With PBE0@PBE, we obtain for a N dopant on an O site (N$_{\mathrm{O}}$) (next to 1 Al, 1 La and 2 Y) in LaY$_{2}$AlO$_{6}$ (R3, no. 146) (16.7% N-doped) (remark: doubtful) a calculated maximum gap around the Fermi energy of 2.905 eV.